Calculated properties

Task: estimate the harmonic transition-state theory on RPBE//rev-vdW-DF2 result for the elementary step SiHCl3* → SiHCl2* + Cl* on NiSi(111) (Ni/Si termination) precovered with 1.9 ethylcyclopentadienyl (EtCp) per nm² (1.54 nm² cell) (remark: the layer rearranges into a higher form than its reference, and a lower one may exist; the reactant is unbound in this method, so this means little).
Answer: log10 of the forward rate constant in s⁻¹ at 200 °C -2.2, log10 of the forward rate constant in s⁻¹ at 300 °C 0.3 and log10 of the forward rate constant in s⁻¹ at 400 °C 2.1

Task: estimate the GGA-PBEsol result for a P monomer on W(211) (remark: the same calculation in r2SCAN+rVV10 missed its lab check on barriers).
Answer: adatom migration barrier for hopping in the most favourable direction 0.607 eV and second-lowest directional hopping barrier for surface diffusion 1.237 eV

Q: What does binary-encounter-Bethe (BEB) theory on G0W0 levels//ωB97X-D3(BJ) give for gaseous AlMe(CF3) (name: methyl(trifluoromethyl)aluminium) (remark: not checked against measurements)?
A: The total electron impact ionisation cross-section at 70 eV is 11.0 Å², the total electron impact ionisation cross-section at 100 eV is 11.1 Å², the total electron impact ionisation cross-section at 200 eV is 9.38 Å², the total electron impact ionisation cross-section at 500 eV is 5.83 Å² and the total electron impact ionisation cross-section at 1000 eV is 3.62 Å².

Q: What does optB88-vdW//rev-vdW-DF2 give for the reaction Ir(MeCp)(cod)* → Ir(cyclo[C(CH2)CHCHCHCH])(cod)* + H* on Ir(211) precovered with 7.7 O per nm² (1.82 nm² cell, cod: 1,5-cyclooctadiene) (remark: the same calculation in rev-vdW-DF2 missed its lab check on clean surfaces' barriers; an adsorbed state may be short-lived)?
A: The reaction barrier measured from the adsorbed reactant is 1.36 eV.

Task: estimate the HSE result for the complex formed by Nb at the Hf position and La at the Hf position in monoclinic HfO2 (space group P2_1/c) (in its lowest form at each charge) (remark: the supercell may bias an open shell's anisotropy; not checked against measurements).
Answer: slope of defect formation energy vs. (001) biaxial tensile strain, charge state +1, Fermi level at VBM -127 meV/% and dE_f/dε (uniaxial stress ∥ [100], tensile ε > 0, q = +1, EF = E_VBM) 7 meV/%

Task: estimate the r2SCAN+rVV10 on rev-vdW-DF2 geometries result for an ordered monolayer of the phosphonic acid C6H6F9O3P (R-PO(OH)2 → RPO3H* + H*, R = 1H,1H,2H,2H-perfluorohexyl, H* on a surface anion) on pristine anatase TiO2(101) (2.07 molecules per nm², 2 per cell) (remark: this kind of calculation missed its lab check; such changes were mostly too negative).
Answer: work function shift relative to the uncoated surface, from the vacuum potential step in the absence of band bending -0.12 eV

Q: What does PBEsol on HSE06 geometries give for the complex formed by Si at the Al position and Si at the Al position in theta-Al2O3 (space group C2/m) (charge +1, spin 1/2, on the Al site with 4 O at a mean 1.77 Å and the Al site with 4 O at a mean 1.77 Å, about Cs symmetry, nucleus: Al with 6 O at 1.85 to 1.99 Å, 3.28 Å from the atom with the most spin, mean of 2 alike) (remark: this charge is never the stable one)?
A: The aluminum-27 nuclear quadrupole coupling eQV_zz/h is 4.16 MHz and the local spin population from Voronoi analysis is 0.009 electrons.

Task: estimate the PW6B95-D3(BJ)//ωB97X-D3(BJ) result for the gas-phase reaction Ga(CH3)I2 + HI → GaI3 + CH4 (remark: the same calculation in ωB97M-V missed its lab check on activation energies).
Answer: activation enthalpy at 298 K relative to the separated reactants on the singlet surface 47.9 kJ mol⁻¹

Q: What does HSE give for a dangling bond of As3≡Ga• type near the GaAs(110)/HfO2 interface (1.0 Å into the GaAs from interface 2, the lower (110) face of GaAs against HfO2, total charge 0, reaction: Ga• + HCl → Ga-Cl + H) (remark: one path at one site in one model; the released atom ends up bonded, not free; an end point may not be fully relaxed; not checked against measurements)?
A: The forward energy barrier is 0.37 eV, the reverse reaction barrier is 1.34 eV and the energy of reaction (final minus initial state) is -0.98 eV.

Q: What does r²SCAN give for a Ga atom (bonded to 4 O; 1.72 Å from the defect) at an O vacancy with two H 3.4 and 5.8 Å away (charge +2; as one H on metal and a hydroxyl; the missing O was bonded to 2 Ga and 1 Zn; the metals nearest to the vacant site are Ga at 1.7 Å, Ga at 2.0 Å, Zn at 2.2 Å, Ga at 3.3 Å and Zn at 3.4 Å) in amorphous Ga-Zn-O with Ga:Zn = 2:1 (remark: not checked against measurements; a learned potential made the glass; includes a lasting rearrangement of the glass; without the cell's charged background, about 0.2 eV higher per unit of positive charge; with the core hole its sign may differ)?
A: The initial-state Ga 1s core-level binding energy shift relative to the Ga average in the defect-free film is 0.52 eV and the initial-state gallium 1s core-electron binding energy minus that of the same atom without the defect is 0.21 eV.

Task: estimate the binary-encounter-Bethe (BEB) theory on G0W0 levels//ωB97X-D3(BJ) result for gaseous SiMe(OEt)2 (name: diethoxo(methyl)silicon) (remark: not checked against measurements).
Answer: Maxwellian-averaged ionization rate coefficient at an electron temperature of 2 eV 5.7e-16 m³/s, Maxwellian-averaged ionization rate coefficient at an electron temperature of 3 eV 4.2e-15 m³/s, Maxwellian-averaged ionization rate coefficient at an electron temperature of 5 eV 2.7e-14 m³/s and Maxwellian-averaged ionization rate coefficient at an electron temperature of 10 eV 1.4e-13 m³/s

Task: estimate the r²SCAN result for an extra nickel atom in organosilicate glass (SiCOH) in which every Si bears one methyl group (charge -1, mean over cells' lowest sites) (remark: the glass is a bond-switching model).
Answer: electrons lost by Ni according to Bader charge analysis 0.19 e and total magnetic moment 1 μB

Q: What does PBEsol (partly with r2SCAN force constants) + T-matrix and Boltzmann transport give for a substitutional Ir dopant in C (space group Fd-3m) (charge -1, no free-carrier scattering, 1e20 defects/cm³, 300 K, relaxation-time approximation) (remark: the same calculation in r2SCAN missed its lab check on dopants that give free carriers; from a small supercell, whose images affect the defect strongly; the force constants are rough)?
A: The frequency below which phonons carry 50% of the heat is 14 THz and the phonon mean free path (MFP) at which cumulative κ reaches 50% of the total is 82 nm.

Task: estimate the optB88-vdW//rev-vdW-DF2 result for the elementary step *HCHO → *HCO + *H on Ru(0001) in the presence of 1.9 adsorbed MeCp per nm² (1.59 nm² cell) (remark: the same calculation in rev-vdW-DF2 missed its lab check on clean surfaces' barriers).
Answer: reaction barrier measured from the adsorbed reactant 0.13 eV

Q: What does r2SCAN+rVV10 give for the band of the bend of CH bonded to two C and Ru (mixed with the wag of CH2 bonded to two C; the 2nd highest in wavenumber of 8 such; one mode per cell) at the reacting site after the step Ru(chd)(CO)3 → Ru(chd)(CO)2* + CO (chd = 1,3-cyclohexadiene) on α-cristobalite SiO2(101) surface with 4.9 single silanol groups per nm² (1.6 nm² cell) (remark: such values missed their lab check in r2SCAN+rVV10; the product may have lower forms)?
A: The wave number (harmonic) is 1350 cm-1 and the harmonic wavenumber ν̃ of the deuterated analogue (D instead of H) is 1167 cm-1.

Task: estimate the r²SCAN result for H interstitial in amorphous In-Hf-O (In:Hf = 5:1) (155-atom sample no. 2, Fermi level at the conduction band minimum, against ½H2) (remark: a learned potential made the glass; not checked against measurements; the trap may ionise in a larger cell).
Answer: formation energy of a hydroxyl with two nearby trapped electrons at the most stable site in charge state -1 0.76 eV

Task: estimate the result of a mean-field microkinetic model on r2SCAN+rVV10//rev-vdW-DF2 (worse than guessing on published processes) for thermal (non-plasma) ALD of Co onto Co(0001) with sequential Co(tmeda)Cl2 and SiH4 exposures, Co(tmeda)Cl2 first (doses: 10 Pa for 2 s then 100 Pa for 10 s, with 5 s purges, tmeda: tetramethylethylenediamine) (remark: this model missed its lab check; the model has no sink for the precursor's carbon, so any that stays limits growth; some by-products' volatility is assumed; saturation is unsure, as dense layers rebuild the surface; self-limited growth, with solid CoSi2 favoured).
Answer: net Co gain per ALD cycle at a substrate temperature of 400 °C 1.0 atoms/nm²

Q: What does DD-RSH-CAM give for O at an interstitial site in InAl7N8 (space group Cm) (an ordered alloy) (remark: a lower state may be missing; this method missed its lab check on levels)?
A: The relaxation energy E_rel (electron capture, initial charge +1) is 1.30 eV, the mean phonon energy Eph for capture of an electron by the +1 charge state is 87 meV, the lower bound on the Huang–Rhys factor S for electron capture in charge state +1 is 15.0 and the classical energy barrier to non-radiative electron capture by the defect in charge state +1 is 0.97 eV.

Q: What does CCSD(T)//ωB97X-D3(BJ) give for the insertion channel of the gas-phase SiF2 + NiCl2 reaction leading to Ni(SiClF2)Cl (remark: the same calculation in ωB97M-V missed its lab check on activation energies; its basis overbinds saddles with such heavy atoms, so the barrier is probably too low)?
A: The enthalpy of the transition state at 298 K relative to the separated reactants for step 2 of 2 on the triplet pathway is -86.7 kJ mol⁻¹.

Task: estimate the r2SCAN+rVV10//rev-vdW-DF2 result for the SiHF2* → SiHF* + F* step on ZrSi2(021) with Si termination and axes c < a < b (remark: not checked against measurements).
Answer: reaction energy at infinite separation of the adsorbed species -0.05 eV

Q: What does DD-r2SCAN give for Cl at the O position in monoclinic ZrO2 (space group P2_1/c) (on the O site with 3 Zr neighbours at a mean 2.09 Å, net spin 0 μB at charge +3 and 1 μB at charge +2, in a metastable form at charge +2) (remark: it has rearranged away from the named sites; the same atoms are lower as another defect; one charge is never the lowest (negative U))?
A: The mass-weighted atomic displacement between the relaxed +3 and +2 charge states is 5.68 amu^½ Å and the maximum ionic displacement between the +3 and +2 charge states is 0.76 Å.

Task: estimate the harmonic transition-state theory on RPBE//rev-vdW-DF2 result for the surface reaction WF6_ad → WF5_ad + F_ad on Si-terminated WSi2(112) (tetragonal phase) in the presence of 6.4 coadsorbed Cl per nm² (1.24 nm² cell) (remark: the surface itself rearranges; the layer has a lower arrangement that the search missed; may include a further rebuilding of the surface; may be too fast, as any rise to the separated fragments isn't counted; the reactant is unbound in this method, so this means little).
Answer: log10 of the forward rate constant in s⁻¹ at 200 °C 5.5, log10 of the forward rate constant in s⁻¹ at 300 °C 6.7 and log10 of the forward rate constant in s⁻¹ at 400 °C 7.5

Q: What does harmonic transition-state theory on optB88-vdW//rev-vdW-DF2 give for the reaction SiH4* + F* → SiH3* + HF* on Si/Ti-terminated C54-TiSi2(131) (axes a < b < c) (remark: the same calculation in rev-vdW-DF2 missed its lab check on barriers; a lower path, on which other bonds change too, may exist)?
A: The base-10 logarithm of the per-site forward rate constant in s⁻¹ at 200 °C and unit coverages is -8.0, the base-10 logarithm of the per-site forward rate constant in s⁻¹ at 300 °C and unit coverages is -4.3, the base-10 logarithm of the per-site forward rate constant in s⁻¹ at 400 °C and unit coverages is -1.8 and the log10 of the backward rate constant in site⁻¹ s⁻¹ at 300 °C and unit coverages is 4.4.

Q: What does optB86b-vdW on r2SCAN geometries give for Ca at the Ti position in RuTi (space group Pm-3m) (remark: not checked against measurements; may not be converged with the cell's size)?
A: The Ca impurity formation energy, referenced to bulk Ca and bulk Ti is 2.57 eV.